Q: What does MEAM (force field) give for FePd8 [#139]?
A: The shear modulus (Hill average) is 47.98 GPa, the Young's modulus (Hill average) is 132.5 GPa, the elastic constant C11 is 258.8 GPa, the elastic constant C12 is 129.3 GPa, the elastic constant C13 is 167.0 GPa and the elastic constant C33 is 222.3 GPa.

Q: What does PET-OMat-S (machine-learned potential) give for Co8Al3Si5 [#1]?
A: The shear modulus (Hill average) is 107.3 GPa, the Young's modulus (Hill average) is 271.7 GPa, the highest zone-centre vibration of the computed cell is 431.5 cm⁻¹, the energy of mixing from CoSi and CoAl in the P213 structure is -44.85 meV/atom, the Poisson's ratio (Hill average) is 0.266 and the longitudinal speed of sound in a polycrystal is 7.260 km/s.

Q: What does vdW-DF3-opt2 give for Ca3SnSe4 [#221]?
A: The shear modulus (Hill average) is 32.29 GPa, the Young's modulus (Hill average) is 80.53 GPa, the highest zone-centre vibration of the computed cell is 189.4 cm⁻¹, the Poisson's ratio (Hill average) is 0.247, the longitudinal speed of sound in a polycrystal is 4.649 km/s and the transverse speed of sound in a polycrystal is 2.695 km/s.

Q: What does PET-OMat-S (machine-learned potential) give for CaRuB [#129]?
A: The shear modulus (Hill average) is 41.78 GPa, the Young's modulus (Hill average) is 94.49 GPa, the elastic constant C11 is 141.2 GPa, the elastic constant C12 is 16.85 GPa, the elastic constant C13 is 9.52 GPa and the elastic constant C33 is 61.21 GPa.

Q: What does EAM (force field) give for FePtCu [#44]?
A: The shear modulus (Hill average) is 42.73 GPa, the Young's modulus (Hill average) is 118.5 GPa, the Poisson's ratio (Hill average) is 0.387, the longitudinal speed of sound in a polycrystal is 4.013 km/s, the transverse speed of sound in a polycrystal is 1.725 km/s and the elastic Debye temperature is 252.6 K.

Task: estimate the SevenNet-0 (machine-learned potential) result for Ba4LiAg3Cu4As8 [#121].
Answer: shear modulus (Hill average) 19.92 GPa, Young's modulus (Hill average) 54.11 GPa, highest zone-centre vibration of the computed cell 285.7 cm⁻¹, energy of mixing from BaAgCuAs2 and BaLiCuAs2 in the P4/nmm structure -2.642 meV/atom, Poisson's ratio (Hill average) 0.358 and longitudinal speed of sound in a polycrystal 3.687 km/s

Task: estimate the PET-OMat-S (machine-learned potential) result for ordered Sr1.5Ca0.5Zn [#123].
Answer: shear modulus (Hill average) 12.73 GPa, Young's modulus (Hill average) 31.03 GPa, elastic constant C11 39.49 GPa, elastic constant C12 8.19 GPa, elastic constant C13 11.11 GPa and elastic constant C33 27.13 GPa

Q: What does SevenNet-l3i5+D3(BJ) (machine-learned potential) give for TlIn3Sc4O8 [Pm]?
A: The shear modulus (Hill average) is 16.18 GPa, the Young's modulus (Hill average) is 43.16 GPa, the highest zone-centre vibration of the computed cell is 640.2 cm⁻¹, the energy of mixing from TlScO2 and InScO2 in the Ima2 structure is 0.004 meV/atom, the Poisson's ratio (Hill average) is 0.334 and the longitudinal speed of sound in a polycrystal is 3.549 km/s.

Q: What does PET-MAD-S 1.6 (machine-learned potential) give for ordered CaPdAl2Si0.5Ge0.5 [#38]?
A: The shear modulus (Hill average) is 43.45 GPa, the Young's modulus (Hill average) is 110.9 GPa, the highest zone-centre vibration of the computed cell is 361.2 cm⁻¹, the energy of mixing from CaPdAl2Ge and CaPdAl2Si in the I4mm structure is -0.079 meV/atom, the Poisson's ratio (Hill average) is 0.276 and the longitudinal speed of sound in a polycrystal is 5.636 km/s.

Task: estimate the PET-OMat-S (machine-learned potential) result for Cs2AgIrCl6 [Fm-3m].
Answer: shear modulus (Hill average) 6.56 GPa, Young's modulus (Hill average) 18.25 GPa, elastic constant C11 31.09 GPa, elastic constant C12 25.90 GPa, elastic constant C44 11.99 GPa and Poisson's ratio (Hill average) 0.390

Task: estimate the MACE-MPA-0 (machine-learned potential) result for SrMg2Y [#123].
Answer: shear modulus (Hill average) 17.46 GPa, Young's modulus (Hill average) 43.64 GPa, elastic constant C11 43.53 GPa, elastic constant C12 22.92 GPa, elastic constant C13 22.60 GPa and elastic constant C33 38.81 GPa

Q: What does PET-OMat-S (machine-learned potential) give for Sc4Ir3Ag [#166]?
A: The shear modulus (Hill average) is 45.06 GPa, the Young's modulus (Hill average) is 121.7 GPa, the elastic constant C11 is 206.0 GPa, the elastic constant C12 is 108.7 GPa, the elastic constant C13 is 92.25 GPa and the elastic constant C33 is 216.9 GPa.

Q: What does r2SCAN give for YInN2 [#47]?
A: The shear modulus (Hill average) is 101.3 GPa, the Young's modulus (Hill average) is 254.5 GPa, the Poisson's ratio (Hill average) is 0.256, the longitudinal speed of sound in a polycrystal is 6.626 km/s, the transverse speed of sound in a polycrystal is 3.794 km/s and the elastic Debye temperature is 524.8 K.

Q: What does PBEsol give for Cs2LiAlCl6 [P-3m1]?
A: The shear modulus (Hill average) is 7.42 GPa, the Young's modulus (Hill average) is 18.94 GPa, the elastic constant C11 is 29.02 GPa and the elastic constant C12 is 9.61 GPa.

Q: What does SevenNet-l3i5 (machine-learned potential) give for Ni2AuZn [#119]?
A: The shear modulus (Hill average) is 34.16 GPa, the Young's modulus (Hill average) is 94.77 GPa, the elastic constant C11 is 159.2 GPa, the elastic constant C12 is 131.6 GPa, the elastic constant C13 is 126.0 GPa and the elastic constant C33 is 177.4 GPa.

Q: What does PET-OMAD-S (machine-learned potential) give for Y4CSeS [#74]?
A: The shear modulus (Hill average) is 40.53 GPa, the Young's modulus (Hill average) is 101.8 GPa, the highest zone-centre vibration of the computed cell is 434.1 cm⁻¹, the energy of mixing from Y4CS2 and Y4CSe2 in the Cmmm structure is 13.12 meV/atom, the Poisson's ratio (Hill average) is 0.256 and the longitudinal speed of sound in a polycrystal is 5.024 km/s.

Q: What does PET-OMat-S (machine-learned potential) give for LaNiGe [#194]?
A: The shear modulus (Hill average) is 23.94 GPa, the Young's modulus (Hill average) is 65.49 GPa, the elastic constant C11 is 124.6 GPa, the elastic constant C12 is 91.12 GPa, the elastic constant C13 is 55.99 GPa and the elastic constant C33 is 103.8 GPa.

Q: What does MACE-MPA-0 (machine-learned potential) give for Li9SiGe2 [#71]?
A: The shear modulus (Hill average) is 19.41 GPa, the Young's modulus (Hill average) is 47.68 GPa, the highest zone-centre vibration of the computed cell is 398.2 cm⁻¹, the energy of mixing from Li3Ge and Li3Si in the Fm-3m structure is 1.168 meV/atom, the Poisson's ratio (Hill average) is 0.228 and the longitudinal speed of sound in a polycrystal is 5.046 km/s.

Task: estimate the EAM (force field) result for FeCo3Pt [P21/m].
Answer: shear modulus (Hill average) 47.54 GPa, Young's modulus (Hill average) 130.9 GPa, Poisson's ratio (Hill average) 0.377, longitudinal speed of sound in a polycrystal 4.458 km/s, transverse speed of sound in a polycrystal 1.981 km/s and elastic Debye temperature 292.9 K

Task: estimate the PET-OMat-S (machine-learned potential) result for Ir3RhCo4 [#160].
Answer: shear modulus (Hill average) 131.5 GPa, Young's modulus (Hill average) 335.1 GPa, elastic constant C11 481.2 GPa, elastic constant C12 158.0 GPa, elastic constant C13 130.5 GPa and elastic constant C33 431.7 GPa

Q: What does rigid-ion Morse (force field) give for Ti5SiO12 [P1]?
A: The shear modulus (Hill average) is 16.76 GPa, the Young's modulus (Hill average) is 42.53 GPa, the highest zone-centre vibration of the computed cell is 982.9 cm⁻¹, the Poisson's ratio (Hill average) is 0.269, the longitudinal speed of sound in a polycrystal is 4.446 km/s and the transverse speed of sound in a polycrystal is 2.499 km/s.

Task: estimate the MACE-MPA-0 (machine-learned potential) result for Ru2Co11NiZn2 [#139].
Answer: shear modulus (Hill average) 86.53 GPa, Young's modulus (Hill average) 223.9 GPa, highest zone-centre vibration of the computed cell 236.4 cm⁻¹, energy of mixing from RuNi6Zn and RuCo6Zn in the P4/mmm structure 6.574 meV/atom, Poisson's ratio (Hill average) 0.293 and longitudinal speed of sound in a polycrystal 5.670 km/s

Task: estimate the PET-MAD-S 1.6 (machine-learned potential) result for SnSi3C [#44].
Answer: shear modulus (Hill average) 62.92 GPa, Young's modulus (Hill average) 157.0 GPa, Poisson's ratio (Hill average) 0.247, Vickers hardness (empirical estimate) 9.501 GPa, longitudinal speed of sound in a polycrystal 6.923 km/s and transverse speed of sound in a polycrystal 4.011 km/s

Task: estimate the PET-OMat-S+D3(BJ) (machine-learned potential) result for Rb2AgRhCl6 [#164].
Answer: shear modulus (Hill average) 3.83 GPa, Young's modulus (Hill average) 10.51 GPa, elastic constant C11 32.18 GPa, elastic constant C12 10.31 GPa, elastic constant C13 4.53 GPa and elastic constant C33 22.08 GPa

Q: What does PET-OMat-S (machine-learned potential) give for Hf2NbVN4 [#8]?
A: The shear modulus (Hill average) is 128.2 GPa, the Young's modulus (Hill average) is 325.0 GPa, the Poisson's ratio (Hill average) is 0.268, the longitudinal speed of sound in a polycrystal is 6.213 km/s, the transverse speed of sound in a polycrystal is 3.498 km/s and the elastic Debye temperature is 520.4 K.

Q: What does PET-OMat-S (machine-learned potential) give for Ni2ZrGe2 [#139]?
A: The shear modulus (Hill average) is 46.96 GPa, the Young's modulus (Hill average) is 127.8 GPa, the elastic constant C11 is 193.1 GPa, the elastic constant C12 is 113.2 GPa, the elastic constant C13 is 141.0 GPa and the elastic constant C33 is 213.5 GPa.

Task: estimate the PET-MAD-S 1.6 (machine-learned potential) result for ScGaAl [#62].
Answer: shear modulus (Hill average) 53.43 GPa, Young's modulus (Hill average) 131.8 GPa, Poisson's ratio (Hill average) 0.234, longitudinal speed of sound in a polycrystal 5.923 km/s, transverse speed of sound in a polycrystal 3.491 km/s and elastic Debye temperature 440.4 K

Q: What does SevenNet-l3i5 (machine-learned potential) give for KRbAsOF5 [Imm2]?
A: The shear modulus (Hill average) is 6.98 GPa, the Young's modulus (Hill average) is 18.07 GPa, the highest zone-centre vibration of the computed cell is 845.9 cm⁻¹, the energy of mixing from Rb2AsOF5 and K2AsOF5 in the I4mm structure is 2.756 meV/atom, the Poisson's ratio (Hill average) is 0.294 and the longitudinal speed of sound in a polycrystal is 2.741 km/s.

Q: What does PET-MAD-S 1.6 (machine-learned potential) give for InAlSe2 [P-1]?
A: The shear modulus (Hill average) is 10.03 GPa, the Young's modulus (Hill average) is 25.37 GPa, the Poisson's ratio (Hill average) is 0.264, the longitudinal speed of sound in a polycrystal is 2.654 km/s, the transverse speed of sound in a polycrystal is 1.502 km/s and the elastic Debye temperature is 163.8 K.

Q: What does MACE-MPA-0+D3(BJ) (machine-learned potential) give for Al11InP2Sb10 [Amm2]?
A: The shear modulus (Hill average) is 26.67 GPa, the Young's modulus (Hill average) is 70.17 GPa, the highest zone-centre vibration of the computed cell is 395.9 cm⁻¹, the energy of mixing from In6PSb5 and Al6PSb5 in the Pmm2 structure is 0.162 meV/atom, the Poisson's ratio (Hill average) is 0.316 and the Vickers hardness (empirical estimate) is 4.027 GPa.

Task: estimate the MACE-MPA-0 (machine-learned potential) result for ordered Ga0.8Al0.2As [#44].
Answer: shear modulus (Hill average) 33.74 GPa, Young's modulus (Hill average) 86.91 GPa, Poisson's ratio (Hill average) 0.288, Vickers hardness (empirical estimate) 5.094 GPa, longitudinal speed of sound in a polycrystal 4.863 km/s and transverse speed of sound in a polycrystal 2.653 km/s

Task: estimate the PET-OMat-S (machine-learned potential) result for SnGe4Si [#119].
Answer: shear modulus (Hill average) 35.77 GPa, Young's modulus (Hill average) 88.01 GPa, elastic constant C11 107.4 GPa, elastic constant C12 17.79 GPa, elastic constant C13 37.88 GPa and elastic constant C33 87.24 GPa